Simulation summary

compound, space group, system, theory, remark, result
a-SiO2 with 4.1 OH/nm², -, "etch step (*O)SiF3 + HF(g) + HF(g) → *OH + HF(g) + SiF4(g) (HF breaking the last Si-O back bond, with a second HF as the proton's relay; once the site has reacted with 2 HF), bonded neighbors of one Si in the initial state: F (1.56 Å), F (1.57 Å), F (1.57 Å), O (1.60 Å), lateral cell area 1.45 nm²", HSE06-D3(BJ)//r2SCAN+rVV10, "r2SCAN+rVV10 missed its lab check on barriers; a higher saddle may lie on the way; one patch of a glass that a learned potential made; one site of one small amorphous model; the surface is metastable, as it has a lower form", Ea from the adsorbed state 0.99 eV; transition-state energy vs. reactants at infinite separation 0.08 eV; reverse barrier from the adsorbed products 0.84 eV
adsorbate-free monoclinic ZrO2(-111) surface, -, "ordered monolayer of the thiol C10H5F17S (R-SH → RS* + H*, R = 1H,1H,2H,2H-perfluorodecyl, H* on a surface anion), 3.38 molecules per square nanometre, with 3 in the computational cell", rev-vdW-DF2, "this kind of calculation missed its lab check; such tilts were far too large; protons moved, so the layer isn't quite the equation's product", mean tilt angle θ of the tails relative to the surface normal 34 °
O2 interstitial in amorphous InGaZnO4 with a low mass density of 4.75 g cm⁻³, -, "site: beside a void, form at q = 0: triplet O2, metal bonds: none on either O", HSE06 (relaxed in HSE06), "a learned potential made the glass; not checked against measurements, and a related check on crystals missed; one site in one model", (2-/-) level's depth below the conduction band minimum -0.15 eV
GaN, "P63mc, No. 186", "N-site S at the (11-20) prism-plane stacking fault, fault vector 1/2[1-101], defect charge q = +1", r2SCAN, -, "Bader charge on S at the site closest to the fault plane -1.08 e; nearest-neighbor distance of S on the site nearest the fault plane 2.221 Å; net atomic charge of S from Bader analysis, far from the fault -1.06 e; shortest bond length of S in the bulk-like region away from the fault 2.254 Å"
amorphous In-Ga-Zn oxide (In:Ga:Zn = 3:1:2), -, "In atom (neighbours O at 2.06, 2.11, 2.15, 2.22 and 2.25 Å; nearest metal Zn at 3.21 Å), defect-free, quenched sample 5", r2SCAN ΔSCF, not checked against measurements; a learned potential made the glass, In 3d binding energy relative to the average for indium in the defect-free film 0.18 eV
"In-Ga-Zn oxide (amorphous, 2:1:2 metal atomic ratio)", -, "O atom (bonded to 2 In, 1 Ga and 1 Zn; 2.66 Å from the defect) at interstitial H (charge -1; as H on metal; nearest metals Ga at 1.7 Å, Ga at 1.8 Å, In at 2.7 Å, Zn at 3.0 Å and Ga at 3.3 Å)", HSE06 on r2SCAN geometries, such values missed their lab check; a learned potential made the glass; usually not the lowest form at this charge, ¹⁷O quadrupole coupling constant (C_Q) -2.59 MHz
hydrogenated amorphous silicon carbonitride (SiCN:H) with 39% H (modelled as Si36N22C28H54), -, one H2 molecule, transition-state theory on r2SCAN on r2SCAN+rVV10 geometries, "not checked against measurements; the glass is a bond-switching model; uncertain by an order of magnitude or more; a real film may be far more permeable; in some cells what the saddle joins is unconfirmed, or the top is approximate, as no saddle converged", "log10 P (P in mol m⁻¹ s⁻¹ Pa⁻¹, dilute gas, 25 °C, median of 5 cells) -17.6; log10 P (P in mol m⁻¹ s⁻¹ Pa⁻¹, dilute gas, 200 °C, median of 5 cells) -15.7; log10 P (P in mol m⁻¹ s⁻¹ Pa⁻¹, dilute gas, 400 °C, median of 5 cells) -14.8"
Er-substituted polar orthorhombic Hf0.5Zr0.5O2 with Er on 12.5% of cation sites and 3.12% of the O sites vacant to compensate it, -, "stress-free, one SQS (Hf14Zr14Er4O62), homogeneous switching, polar layers become spacers and spacers become polar", r2SCAN, the same calculation in r2SCAN+rVV10 missed its lab check; real films switch at far lower fields, intrinsic Ec from the steepest slope of the path (forward) 6.5 MV/cm; backward intrinsic coercive field (maximum-slope estimate from the switching path) 0.8 MV/cm
interstitial Cl in amorphous In-Ga oxide (In:Ga = 1:1), -, "at a site where it rests at charge -1 as a chloride ion, with Cl bonded to In at 2.59 Å, In at 2.60 Å, In at 2.78 Å, Fermi level at the conduction band minimum, against ½Cl2", HSE06 (relaxed in HSE06), a learned potential made the glass; not checked against measurements; one site in one model, formation energy of the defect in the -1 charge state -0.58 eV
O2 on the bare RuAl(110) surface, -, "molecular adsorption, coverage 1.00 nm⁻²", vdW-DF2, "the same calculation in r2SCAN+rVV10 missed its lab check; at best metastable, as a reacted form is lower in r2SCAN+rVV10", "energy of adsorption, negative when adsorption is favorable -2.08 eV"
Si0.5Ge0.5(100)-(2×1) with one H per dimer atom, -, "etch step (*Ge)(*GeH)(*Si)SiH + HF(g) → (*Ge)(*GeH)(*Si)SiF + H2(g) (HF replacing H), four-coordinate silicon site, initial bond distances 1.49 Å to hydrogen, 2.36 Å to silicon, 2.40 and 2.45 Å to germanium, 1.22 nm² cell", HSE06-D3(BJ)//r2SCAN+rVV10, r2SCAN+rVV10 missed its lab check on barriers; one random arrangement of the alloy, "Ea from the adsorbed state 1.43 eV; transition-state energy vs. reactants at infinite separation 1.24 eV; reverse barrier from the adsorbed products 2.17 eV; maximum energy climb along the path through desorption, from any state to a later one 1.43 eV"
p-OSG (SiCOH) with 2 CH3 per 3 Si (cell composition Si27C18O45H54), -, "reaction Si-O + HCl → Si-Cl + H-O of one molecule with one Si-O bond, at one 1.63 Å bond picked for a low product, with the attacked Si bonded to 3 O and 1 C, and the leaving O to 2 Si at an angle of 151° to the bond, at the transition state", r2SCAN+rVV10, the glass is a bond-switching model, net Bader charge of the silicon atom under attack 3.05 e; Bader charge of the leaving oxygen -1.52 e; Bader effective charge of the Cl atom originating from the molecule -0.76 e; QTAIM charge of the transferred H atom 0.66 e
"In-Ga-Zn oxide (amorphous, 10:1:1 metal atomic ratio)", -, "O atom (bonded to 4 In at 2.14 to 2.33 Å), pristine, quenched model 1", HSE06 on r2SCAN geometries, such values missed their lab check; a learned potential made the glass, ¹⁷O quadrupole coupling constant (C_Q) 1.25 MHz
WAl5, "P6322, No. 182", "(10-11) surface plane, outer planes as cut: Al/Al/Al/Al at depths of 0.0/0.3/0.7/1.0 Å", optB88-vdW//rev-vdW-DF2, not checked against measurements, work function φ 4.35 eV
ruthenium–lanthanum neutral-atom pair in isolation, -, "lowest-energy state found, zero impact parameter, as a function of c.m. collision energy", scalar-relativistic CCSD(T), "not checked against measurements; less sure, as one determinant describes the pair poorly", internuclear separation at closest approach for E = 1 eV 1.697 Å; internuclear separation at closest approach for E = 3 eV 1.658 Å
the gas-phase dissociative ionization e⁻ + NbMe2 → NbMe⁺ + CH3 + 2 e⁻, -, -, r2SCAN-D4//ωB97X-D3(BJ), not checked against measurements, thermochemical threshold Eth(0 K) 9.41 eV